| Crystal | Space group | System | Theory | Remark | Result | experiment |
|---|---|---|---|---|---|---|
| ZrTiS4 | P-3m1 | +1.2% biaxial strain in the (0001) plane | PBE+D3(BJ) | - | volume 20.3 Å³ per atom | - |
| rock-salt ZrC | Fm-3m | - | PET-MAD-S 1.6 (machine-learned potential) | - | longitudinal speed of sound in a polycrystal 8.010 km/s; transverse speed of sound in a polycrystal 4.887 km/s; elastic Debye temperature 680.4 K | longitudinal speed of sound 8.24 km/s (298 K), Debye temperature 690 K (NaCl type, from elastic constants) |
| orthorhombic SnMoSe4 | Pmma | at 2 GPa | optB86b-vdW | doubtful | density of states within about 0.4 eV of the Fermi level 0.411 states/eV per atom | - |
| ZnPbSeTe | P3m1 | - | MACE-MPA-0 (machine-learned potential) | - | volume 34.0 Å³ per atom | - |
| monoclinic ordered SnS0.5Te0.25Se0.25 | Pm | -2.4% biaxial strain in the (001) plane | rVV10 | doubtful: the gap is so narrow that the bands may be inverted | electron effective mass 0.30 electron masses | - |
| trigonal ordered Ge0.25Si0.75 | P3m1 | at 0.5 GPa | Tersoff (force field) | - | volume 20.5 Å³ per atom | - |
| trigonal Pb2GeSe3 | P-3m1 | - | SCAN | doubtful: the gap is so narrow that the bands may be inverted | hole mass (harmonic mean over directions) 0.084 m_e | - |
| Sn3SiGe4 | P-43m | - | PET-MAD-S 1.6 (machine-learned potential) | - | formation energy 0.05 eV per atom | - |
| tetragonal ordered Ba0.5Sr0.5RuO3 | P4/mmm | - | SevenNet-0 (machine-learned potential) | - | formation energy -1.76 eV per atom | - |
| orthorhombic Ti2NbVS8 | Pmmm | +3% shear strain between [010] and [100] | DFT (PBE) | - | density of states within about 0.4 eV of the Fermi level 0.474 states/eV per atom; spin polarisation near the Fermi level 31.14 %; largest spin moment on one atom 0.849 μB; energy relative to the unstrained cell 2.747 meV/atom; shear stress 1.502 GPa | - |
| tetragonal Na4SrTe2F2 | P4/mmm | - | PET-MAD-S 1.6+D3(BJ) (machine-learned potential) | - | formation energy -1.85 eV per atom | - |
| Cs2Ni2Cl3I3 | Cm | +1% uniaxial strain along [001] | DFT (PBE) | - | lattice constant a 13.62 Å; lattice constant b 8.008 Å; lattice constant c 6.477 Å; density 4.106 g/cm³; mean distance to the nearest neighbour 2.776 Å; shortest distance from I to its first shell of neighbours 2.755 Å | - |